Simulation summary

Calculations on C14H7NaO8 in P-1 with r2SCAN+rVV10 yield a valence band DOS mass of 6.2 m₀, a N_v at room temperature of 3.9e+20 cm^-3 and a ΔE(VB1–VB2) of 0.12 eV.

Calculations on SbS2 in C2/m with r2SCAN+rVV10 yield a valence band DOS mass of 1.3 m₀, a N_v at room temperature of 3.8e+19 cm^-3 and a ΔE(VB1–VB2) of 0.53 eV.

With r2SCAN+U+rVV10, we obtain for Mn5NaBr12 in C2/m a valence band DOS mass of 11 m₀, a N_v at room temperature of 9.2e+20 cm^-3 and a splitting between the top valence band and the next same-spin band of 0.08 eV.

With r2SCAN+rVV10, we obtain for Nd2B6O10(OH)4·H2O in C2/c a valence band DOS mass of 7.5 m₀, a N_v at room temperature of 5.2e+20 cm^-3 and a ΔE(VB1–VB2) of 0.00 eV.